DFT results

## initially bare wurtzite ZnO(10-10) after substituting 2 F for each of 6.0 O per nm², 1.34 nm² supercell
r²SCAN+rVV10 results
mean net atomic charge (Bader) before modification, surface Zn that gains 1 added F neighbours: 1.27 e
mean Bader charge of surface Zn bonded to 1 added F, after modification: 1.34 e
mean d(Zn–O) of intact back bonds, pre-modification, surface Zn receiving 1 added F: 1.932 Å
mean Zn–O back-bond length after modification, intact back bonds of surface Zn bonded to 1 added F: 1.959 Å

## initially bare amorphous Al2O3, after adsorbing 2.7 HCl per nm², 1.11 nm² cell
r²SCAN+rVV10 results
remark: a rebuilt layer, which a real surface needn't reach; one patch of a glass that a learned potential made
mean net atomic charge (Bader) before modification, surface O that gains 1 added H neighbours: -1.68 e
mean Bader charge of surface O bonded to 1 added H, after modification: -1.53 e
mean d(O–Al) of intact back bonds, pre-modification, surface O receiving 1 added H: 1.703 Å
mean O–Al back-bond length after modification, intact back bonds of surface O bonded to 1 added H: 1.825 Å

## initially bare α-quartz SiO2(0001), closed by siloxane bridges, after adsorbing 0.7 HBr per nm², 1.44 nm² cell
r²SCAN+rVV10 results
remark: a rebuilt layer, which a real surface needn't reach
mean net atomic charge (Bader) before modification, surface Si that gains 1 added Br neighbours: 3.35 e
mean Bader charge of surface Si bonded to 1 added Br, after modification: 3.25 e
mean d(Si–O) of intact back bonds, pre-modification, surface Si receiving 1 added Br: 1.607 Å
mean Si–O back-bond length after modification, intact back bonds of surface Si bonded to 1 added Br: 1.611 Å

## initially clean anatase TiO2(101) after adsorption of 1.7 HCl/nm², 1.16 nm² supercell
r²SCAN+rVV10 results
mean net atomic charge (Bader) before modification, surface Ti that gains 1 added Cl neighbours: 2.29 e
mean Bader charge of surface Ti bonded to 1 added Cl, after modification: 2.34 e
mean d(Ti–O) of intact back bonds, pre-modification, surface Ti receiving 1 added Cl: 1.912 Å
mean Ti–O back-bond length after modification, intact back bonds of surface Ti bonded to 1 added Cl: 1.970 Å

## AlN(10-10), with one F on each top Al and one H on each top N, after adsorbing 2.2 HF per nm², 0.93 nm² supercell
r²SCAN+rVV10 results
remark: a rebuilt layer, which a real surface needn't reach
mean net atomic charge (Bader) before modification, surface Al that gains 1 added F neighbours: 2.51 e
mean Bader charge of surface Al bonded to 1 added F, after modification: 2.53 e
mean d(Al–N) of intact back bonds, pre-modification, surface Al receiving 1 added F: 1.882 Å
mean Al–N back-bond length after modification, intact back bonds of surface Al bonded to 1 added F: 1.857 Å

## initially bare Al(110), after adsorbing 1.1 I per nm², 0.90 nm² cell
r²SCAN+rVV10 results
mean net atomic charge (Bader) before modification, surface Al that gains 1 added I neighbours: -0.07 e
mean Bader charge of surface Al bonded to 1 added I, after modification: 0.25 e
mean Al–Al back-bond length before modification, for back bonds that stay intact, surface Al bonded to 1 of the added I: 2.790 Å
avg. Al-Al back bond length, modified surface, intact bonds, surface Al with 1 added I: 2.803 Å

## HF adsorbed on clean Si(100)-p(2×2) with tilted dimers, 6.8 molecules nm⁻², 1.18 nm² supercell
r²SCAN+rVV10 results
remark: a rebuilt layer, which a real surface needn't reach
mean net atomic charge (Bader) before modification, surface Si that gains 1 added H neighbours: -0.10 e
mean Bader charge of surface Si bonded to 1 added H, after modification: 0.72 e
mean Si–Si back-bond length before modification, for back bonds that stay intact, surface Si bonded to 1 of the added H: 2.367 Å
avg. Si-Si back bond length, modified surface, intact bonds, surface Si with 1 added H: 2.353 Å

## hydroxylated monoclinic HfO2(001) with a bridging OH coverage of 7.6 per nm², in which 7.6 OH per nm² have been replaced by Br, 1.05 nm² supercell
r²SCAN+rVV10 results
mean net atomic charge (Bader) before modification, surface Hf that gains 1 added Br neighbours: 2.70 e
mean Bader charge of surface Hf bonded to 1 added Br, after modification: 2.59 e
mean d(Hf–O) of intact back bonds, pre-modification, surface Hf receiving 1 added Br: 2.154 Å
mean Hf–O back-bond length after modification, intact back bonds of surface Hf bonded to 1 added Br: 2.062 Å

## initially uncovered monoclinic-phase ZrO2 (-111) facet following adsorption of 10.5 HCl per square nanometre, 1.33 nm² supercell
r²SCAN+rVV10 results
remark: a rebuilt layer, which a real surface needn't reach
mean net atomic charge (Bader) before modification, surface O that gains 1 added H neighbours: -1.36 e
mean Bader charge of surface O bonded to 1 added H, after modification: -1.34 e
mean d(O–Zr) of intact back bonds, pre-modification, surface O receiving 1 added H: 2.212 Å
mean O–Zr back-bond length after modification, intact back bonds of surface O bonded to 1 added H: 2.273 Å

## initially bare Ir(111), after adsorbing 11.8 S per nm², 0.76 nm² cell
r²SCAN+rVV10 results
remark: a rebuilt layer, which a real surface needn't reach
mean net atomic charge (Bader) before modification, surface Ir that gains 1 added S neighbours: -0.03 e
mean Bader charge of surface Ir bonded to 1 added S, after modification: 0.06 e
mean Ir–Ir back-bond length before modification, for back bonds that stay intact, surface Ir bonded to 1 of the added S: 2.701 Å
avg. Ir-Ir back bond length, modified surface, intact bonds, surface Ir with 1 added S: 2.736 Å

## O-covered Cu(110) at a coverage of 2.8 O atoms/nm², starting from the clean surface, 0.72 nm² supercell
r²SCAN+rVV10 results
remark: a rebuilt layer, which a real surface needn't reach
mean net atomic charge (Bader) before modification, surface Cu that gains 1 added O neighbours: 0.00 e
mean Bader charge of surface Cu bonded to 1 added O, after modification: 0.21 e
mean Cu–Cu back-bond length before modification, for back bonds that stay intact, surface Cu bonded to 1 of the added O: 2.474 Å
avg. Cu-Cu back bond length, modified surface, intact bonds, surface Cu with 1 added O: 2.518 Å

## N adsorbed on clean Ge(100)-p(2×2) with tilted dimers, 9.4 atoms/nm², 1.28 nm² supercell
r²SCAN+rVV10 results
remark: a rebuilt layer, which a real surface needn't reach
mean Bader charge of lifted surface Ge bonded to 2 N from the added atoms, before modification: 0.03 e
average Bader charge after modification on lifted surface Ge bonded to 2 added N: 1.09 e

## originally adsorbate-free amorphous InGaZnO4 following an uptake of 7.7 HCl per nm², 1.16 nm² supercell
r²SCAN+rVV10 results
remark: a rebuilt layer, which a real surface needn't reach; one patch of a glass that a learned potential made
mean net atomic charge (Bader) before modification, surface O that gains 1 added H neighbours: -1.26 e
mean Bader charge of surface O bonded to 1 added H, after modification: -1.28 e
mean length of the intact back bonds to Ga, In, Zn before the modification (surface O bonded to 1 H of the added atoms): 1.865 Å
mean length of the intact back bonds to Ga, In, Zn after the modification (surface O bonded to 1 H of the added atoms): 1.915 Å

## hydroxylated MgO(111), with 13.1 bridging OH per nm², after replacing 6.6 OH per nm² by Cl, 0.92 nm² cell
r²SCAN+rVV10 results
mean net atomic charge (Bader) before modification, surface Mg that gains 1 added Cl neighbours: 1.75 e
mean Bader charge of surface Mg bonded to 1 added Cl, after modification: 1.74 e
mean d(Mg–O) of intact back bonds, pre-modification, surface Mg receiving 1 added Cl: 2.067 Å
mean Mg–O back-bond length after modification, intact back bonds of surface Mg bonded to 1 added Cl: 2.044 Å

## H-terminated Si0.5Ge0.5(100)-(2×1) (one H per dimer atom) after adsorption of 13.1 O atoms/nm², 1.23 nm² supercell
r²SCAN+rVV10 results
remark: a rebuilt layer, which a real surface needn't reach; one random arrangement of the alloy
mean net atomic charge (Bader) before modification, surface Ge that gains 1 added O neighbours: 0.14 e
mean Bader charge of surface Ge bonded to 1 added O, after modification: 0.72 e
mean length of the intact back bonds to Ge, Si before the modification (surface Ge bonded to 1 O of the added atoms): 2.429 Å
mean length of the intact back bonds to Ge, Si after the modification (surface Ge bonded to 1 O of the added atoms): 2.420 Å

## a rearranged form of amorphous Si3N4 with NH2 and NH, after adsorbing 1.7 HF per nm², 1.16 nm² cell
r²SCAN+rVV10 results
remark: a rebuilt layer, which a real surface needn't reach; one patch of a glass that a learned potential made
mean net atomic charge (Bader) before modification, surface Si that gains 1 added F neighbours: 3.21 e
mean Bader charge of surface Si bonded to 1 added F, after modification: 3.26 e
mean d(Si–N) of intact back bonds, pre-modification, surface Si receiving 1 added F: 1.707 Å
mean Si–N back-bond length after modification, intact back bonds of surface Si bonded to 1 added F: 1.709 Å